Simulation summary

gas-phase ion-pair formation e⁻ + BMeBr2 → BBr2⁺ + CH3⁻ + e⁻ by ωB97M-V//ωB97X-D3(BJ) (remark: not checked against measurements) => thermodynamic energy threshold E_thr at 0 K 11.53 eV
W located at the Σ7 (0001) twist grain boundary of hcp Ru, 1 solute atom per 1.33 nm² by DFT-r2SCAN (remark: not checked against measurements) => energy change on moving the solute from a substitutional site in bulk Ru to its most stable site on either fracture surface -0.41 eV